Task: estimate the DFT-PBEsol result for BaSrHf2O6 (Pmm2) (+3% biaxial strain in the (100) plane) (remark: doubtful).
Answer: hole eff. mass (directional harmonic avg.) 1.603 m0

Task: estimate the HSE06@PBE result for monoclinic ordered MoS₁.₂₅Se₀.₇₅ (No. 8) (-3.6% equibiaxial strain in (100), other strain components zero).
Answer: calculated band gap 1.17 eV